Calculated properties

Task: estimate the G0W0@ωB97X-D3(BJ)//ωB97X-D3(BJ) result for gaseous NiCl (name: nickel monochloride) (remark: not checked against measurements; an electronic state is unsure).
Answer: binding energy of the occupied level numbered 7 from the HOMO, degenerate sets counted once 11.1 eV, binding energy of the occupied level numbered 8 from the HOMO, degenerate sets counted once 11.4 eV, binding energy of the occupied level numbered 9 from the HOMO, degenerate sets counted once 11.7 eV, binding energy of the occupied level numbered 10 from the HOMO, degenerate sets counted once 12.5 eV and binding energy of the occupied level numbered 11 from the HOMO, degenerate sets counted once 23.1 eV

Q: What does G0W0@ωB97X-D3(BJ)//ωB97X-D3(BJ) give for gaseous MoCp2(OMe)2 (name: bis(cyclopentadienyl)dimethoxomolybdenum) (remark: not checked against measurements)?
A: The binding energy of the occupied level numbered 7 from the HOMO, degenerate sets counted once is 10.3 eV, the binding energy of the occupied level numbered 8 from the HOMO, degenerate sets counted once is 12.6 eV, the binding energy of the occupied level numbered 9 from the HOMO, degenerate sets counted once is 12.7 eV, the binding energy of the occupied level numbered 10 from the HOMO, degenerate sets counted once is 13.2 eV, the binding energy of the occupied level numbered 11 from the HOMO, degenerate sets counted once is 13.3 eV and the binding energy of the occupied level numbered 12 from the HOMO, degenerate sets counted once is 13.6 eV.

Task: estimate the G0W0@ωB97X-D3(BJ)//ωB97X-D3(BJ) result for gaseous Co(CO)3(NO) (name: tricarbonyl(nitrosyl)cobalt) (remark: not checked against measurements; spin-contaminated).
Answer: binding energy of the occupied level numbered 7 from the HOMO, degenerate sets counted once 15.4 eV, binding energy of the occupied level numbered 8 from the HOMO, degenerate sets counted once 15.4 eV, binding energy of the occupied level numbered 9 from the HOMO, degenerate sets counted once 16.3 eV, binding energy of the occupied level numbered 10 from the HOMO, degenerate sets counted once 16.4 eV, binding energy of the occupied level numbered 11 from the HOMO, degenerate sets counted once 16.7 eV and binding energy of the occupied level numbered 12 from the HOMO, degenerate sets counted once 17.1 eV

Q: What does G0W0@ωB97X-D3(BJ)//ωB97X-D3(BJ) give for gaseous AsOCl2 (name: dichlorooxoarsenic) (remark: not checked against measurements)?
A: The binding energy of the occupied level numbered 7 from the HOMO, degenerate sets counted once is 12.7 eV, the binding energy of the occupied level numbered 8 from the HOMO, degenerate sets counted once is 12.9 eV, the binding energy of the occupied level numbered 9 from the HOMO, degenerate sets counted once is 12.9 eV, the binding energy of the occupied level numbered 10 from the HOMO, degenerate sets counted once is 13.3 eV, the binding energy of the occupied level numbered 11 from the HOMO, degenerate sets counted once is 13.9 eV and the binding energy of the occupied level numbered 12 from the HOMO, degenerate sets counted once is 14.4 eV.

Q: What does G0W0@ωB97X-D3(BJ)//ωB97X-D3(BJ) give for gaseous AlCl(OiPr) (name: chloro(isopropoxo)aluminium) (remark: not checked against measurements)?
A: The binding energy of the occupied level numbered 7 from the HOMO, degenerate sets counted once is 14.3 eV, the binding energy of the occupied level numbered 8 from the HOMO, degenerate sets counted once is 14.5 eV, the binding energy of the occupied level numbered 9 from the HOMO, degenerate sets counted once is 15.0 eV, the binding energy of the occupied level numbered 10 from the HOMO, degenerate sets counted once is 16.0 eV, the binding energy of the occupied level numbered 11 from the HOMO, degenerate sets counted once is 16.5 eV and the binding energy of the occupied level numbered 12 from the HOMO, degenerate sets counted once is 19.8 eV.

Q: What does G0W0@ωB97X-D3(BJ)//ωB97X-D3(BJ) give for gaseous PdF2 (name: palladium difluoride) (remark: not checked against measurements; a ground state's spin is unsure)?
A: The binding energy of the occupied level numbered 7 from the HOMO, degenerate sets counted once is 14.0 eV, the binding energy of the occupied level numbered 8 from the HOMO, degenerate sets counted once is 14.1 eV, the binding energy of the occupied level numbered 9 from the HOMO, degenerate sets counted once is 14.4 eV, the binding energy of the occupied level numbered 10 from the HOMO, degenerate sets counted once is 14.4 eV, the binding energy of the occupied level numbered 11 from the HOMO, degenerate sets counted once is 14.7 eV and the binding energy of the occupied level numbered 12 from the HOMO, degenerate sets counted once is 15.5 eV.

Task: estimate the G0W0@ωB97X-D3(BJ)//ωB97X-D3(BJ) result for gaseous Ti(OEt)4 (name: tetraethoxotitanium) (remark: not checked against measurements).
Answer: binding energy of the occupied level numbered 7 from the HOMO, degenerate sets counted once 14.3 eV, binding energy of the occupied level numbered 8 from the HOMO, degenerate sets counted once 15.5 eV, binding energy of the occupied level numbered 9 from the HOMO, degenerate sets counted once 15.9 eV, binding energy of the occupied level numbered 10 from the HOMO, degenerate sets counted once 16.0 eV, binding energy of the occupied level numbered 11 from the HOMO, degenerate sets counted once 20.1 eV and binding energy of the occupied level numbered 12 from the HOMO, degenerate sets counted once 23.7 eV

Q: What does G0W0@ωB97X-D3(BJ)//ωB97X-D3(BJ) give for gaseous Si(OMe)3(Me-amd) (name: (N,N'-dimethylacetamidinato)trimethoxysilane)?
A: The binding energy of the occupied level numbered 7 from the HOMO, degenerate sets counted once is 11.6 eV, the binding energy of the occupied level numbered 8 from the HOMO, degenerate sets counted once is 11.9 eV, the binding energy of the occupied level numbered 9 from the HOMO, degenerate sets counted once is 13.0 eV, the binding energy of the occupied level numbered 10 from the HOMO, degenerate sets counted once is 13.7 eV, the binding energy of the occupied level numbered 11 from the HOMO, degenerate sets counted once is 14.0 eV and the binding energy of the occupied level numbered 12 from the HOMO, degenerate sets counted once is 14.3 eV.

Task: estimate the G0W0@ωB97X-D3(BJ)//ωB97X-D3(BJ) result for gaseous Se(CF3)2 (name: bis(trifluoromethyl)selenium).
Answer: binding energy of the occupied level numbered 7 from the HOMO, degenerate sets counted once 17.5 eV and binding energy of the occupied level numbered 8 from the HOMO, degenerate sets counted once 18.6 eV

Task: estimate the G0W0@ωB97X-D3(BJ)//ωB97X-D3(BJ) result for gaseous SiMe2Et (name: ethyldimethylsilicon) (remark: not checked against measurements).
Answer: binding energy of the occupied level numbered 7 from the HOMO, degenerate sets counted once 14.2 eV, binding energy of the occupied level numbered 8 from the HOMO, degenerate sets counted once 14.5 eV, binding energy of the occupied level numbered 9 from the HOMO, degenerate sets counted once 15.3 eV, binding energy of the occupied level numbered 10 from the HOMO, degenerate sets counted once 15.5 eV, binding energy of the occupied level numbered 11 from the HOMO, degenerate sets counted once 15.9 eV and binding energy of the occupied level numbered 12 from the HOMO, degenerate sets counted once 20.3 eV

Q: What does G0W0@ωB97X-D3(BJ)//ωB97X-D3(BJ) give for gaseous RhBr2 (name: rhodium dibromide) (remark: not checked against measurements)?
A: The binding energy of the occupied level numbered 7 from the HOMO, degenerate sets counted once is 11.6 eV, the binding energy of the occupied level numbered 8 from the HOMO, degenerate sets counted once is 11.7 eV, the binding energy of the occupied level numbered 9 from the HOMO, degenerate sets counted once is 11.9 eV, the binding energy of the occupied level numbered 10 from the HOMO, degenerate sets counted once is 13.5 eV, the binding energy of the occupied level numbered 11 from the HOMO, degenerate sets counted once is 13.6 eV and the binding energy of the occupied level numbered 12 from the HOMO, degenerate sets counted once is 14.7 eV.

Task: estimate the G0W0@ωB97X-D3(BJ)//ωB97X-D3(BJ) result for gaseous CuF(NH2) (name: amidofluorocopper) (remark: not checked against measurements).
Answer: binding energy of the occupied level numbered 7 from the HOMO, degenerate sets counted once 12.2 eV, binding energy of the occupied level numbered 8 from the HOMO, degenerate sets counted once 12.5 eV, binding energy of the occupied level numbered 9 from the HOMO, degenerate sets counted once 12.6 eV, binding energy of the occupied level numbered 10 from the HOMO, degenerate sets counted once 12.7 eV, binding energy of the occupied level numbered 11 from the HOMO, degenerate sets counted once 12.8 eV and binding energy of the occupied level numbered 12 from the HOMO, degenerate sets counted once 13.2 eV

Task: estimate the G0W0@ωB97X-D3(BJ)//ωB97X-D3(BJ) result for gaseous CoF(NH2) (name: amidofluorocobalt) (remark: not checked against measurements).
Answer: binding energy of the occupied level numbered 7 from the HOMO, degenerate sets counted once 12.7 eV, binding energy of the occupied level numbered 8 from the HOMO, degenerate sets counted once 13.1 eV, binding energy of the occupied level numbered 9 from the HOMO, degenerate sets counted once 13.3 eV, binding energy of the occupied level numbered 10 from the HOMO, degenerate sets counted once 13.3 eV, binding energy of the occupied level numbered 11 from the HOMO, degenerate sets counted once 13.5 eV and binding energy of the occupied level numbered 12 from the HOMO, degenerate sets counted once 13.6 eV

Q: What does G0W0@ωB97X-D3(BJ)//ωB97X-D3(BJ) give for gaseous VH(NHMe)3 (name: hydridotris(methylamido)vanadium) (remark: not checked against measurements)?
A: The binding energy of the occupied level numbered 7 from the HOMO, degenerate sets counted once is 9.9 eV, the binding energy of the occupied level numbered 8 from the HOMO, degenerate sets counted once is 11.8 eV, the binding energy of the occupied level numbered 9 from the HOMO, degenerate sets counted once is 12.1 eV, the binding energy of the occupied level numbered 10 from the HOMO, degenerate sets counted once is 14.0 eV, the binding energy of the occupied level numbered 11 from the HOMO, degenerate sets counted once is 14.4 eV and the binding energy of the occupied level numbered 12 from the HOMO, degenerate sets counted once is 14.6 eV.

Q: What does G0W0@ωB97X-D3(BJ)//ωB97X-D3(BJ) give for gaseous WSCl3 (name: trichlorosulfidotungsten) (remark: not checked against measurements)?
A: The binding energy of the occupied level numbered 7 from the HOMO, degenerate sets counted once is 13.1 eV, the binding energy of the occupied level numbered 8 from the HOMO, degenerate sets counted once is 13.4 eV, the binding energy of the occupied level numbered 9 from the HOMO, degenerate sets counted once is 13.8 eV, the binding energy of the occupied level numbered 10 from the HOMO, degenerate sets counted once is 14.0 eV, the binding energy of the occupied level numbered 11 from the HOMO, degenerate sets counted once is 14.6 eV and the binding energy of the occupied level numbered 12 from the HOMO, degenerate sets counted once is 21.4 eV.

Q: What does G0W0@ωB97X-D3(BJ)//ωB97X-D3(BJ) give for gaseous c-C3F6O (name: hexafluoropropylene oxide)?
A: The binding energy of the occupied level numbered 7 from the HOMO, degenerate sets counted once is 17.8 eV, the binding energy of the occupied level numbered 8 from the HOMO, degenerate sets counted once is 18.5 eV and the binding energy of the occupied level numbered 9 from the HOMO, degenerate sets counted once is 19.7 eV.